Computed values

Calculations on a La substitutional on Hf in hafnium germanide (Hf₂Ge) (I4/mcm) (substituted fraction x = 1/16) with optB88-vdW (remark: doubtful: it includes the strain energy of another functional's geometry) yield an energy of substitution of 1.65 eV.
With r²SCAN, we obtain for an O substitutional on N in C₄NNb₅ (R3̄m) (substituted fraction x = 1/4) (remark: doubtful) an energy of substitution of -1.78 eV.
With HSE, we obtain for a Zr substitutional on Ti in hafnium titanium germanide (HfTiGe₄) (C2/m) (substituted fraction x = 1/6) (remark: doubtful: it includes the strain energy of another functional's geometry) an energy of substitution of -0.47 eV.
With HSE, we obtain for a Ni substitutional on Pd (next to 4 Pd and 8 V) in intermetallic V₂Pd₃ (I4/mmm) (substituted fraction x = 1/15) (remark: doubtful: it includes the strain energy of another functional's geometry) an energy of substitution of 0.39 eV.
With r²SCAN, we obtain for a Sb substitutional on Au in titanium gold hydride (Ti₃AuH₃) (Pm3̄n) (substituted fraction x = 1/4) an energy of substitution of 0.10 eV.
Calculations on a Ti substitutional on Nb in niobium iron palladium antimonide (Nb₈Fe₂PdSb₄) (C2) (substituted fraction x = 1/16) with optB88-vdW (remark: doubtful: it includes the strain energy of another functional's geometry) yield an energy of substitution of -0.55 eV.
With PET-MAD-S 1.6 (machine-learned potential), we obtain for an Au substitutional on Ag in silver cadmium indium selenide (AgCd₂InSe₄) (I4̄2m) (substituted fraction x = 1/4) an energy of substitution of 0.66 eV.
With GGA-PBEsol, we obtain for a Sn substitutional on Mg (next to 3 Ga, 2 Mg and 3 Zn) in intermetallic Mg₁₀Zn₃Ga₃ (P6̄2m) (substituted fraction x = 1/20) (remark: doubtful) an energy of substitution of 0.20 eV.
With BEEF-vdW, we obtain for a Zr substitutional on Sr (next to 7 Zn) in intermetallic Sr₄MgZn₃ (Pmm2) (substituted fraction x = 1/16) (remark: doubtful: it includes the strain energy of another functional's geometry) an energy of substitution of 1.43 eV.
Calculations on a Zn substitutional on Al (12-fold site) in G-phase Al₁₆Ni₇Ti₆ (substituted fraction x = 1/16) with GGA-PBEsol yield an energy of substitution of 0.49 eV.
With GGA-PBEsol, we obtain for a Eu substitutional on Ba in intermetallic Ba₃Au₄Al₄ (I4̄2m) (substituted fraction x = 1/9) an energy of substitution of -0.13 eV.
With PET-OMat-S (machine-learned potential), we obtain for an Ag substitutional on vanadium in C15 TaV₂ (Fd3̄m) (substituted fraction x = 1/16) an energy of substitution of 1.42 eV.
Calculations on a Cu substitutional on Pd in intermetallic MoPd₂ (I4/mmm) (substituted fraction x = 1/18) with GGA-PBEsol yield an energy of substitution of 0.48 eV.
With GGA-PBEsol, we obtain for an Al substitutional on Zn in lithium zinc gallium sulfide (LiZn₂GaS₄) (I4̄2m) (substituted fraction x = 1/8) an energy of substitution of 1.06 eV.
Calculations on an In substitutional on Mg in lithium magnesium bismuth arsenide (Li₂Mg₂BiAs) (P4̄m2) (substituted fraction x = 1/8) with GGA-PBEsol yield an energy of substitution of 1.29 eV.
Calculations on a Sn substitutional on Ge in scandium zinc aluminum germanide (Sc₃ZnAl₃Ge₂) (P31m) (substituted fraction x = 1/6) with SCAN+rVV10 (remark: doubtful: it includes the strain energy of another functional's geometry) yield an energy of substitution of 0.66 eV.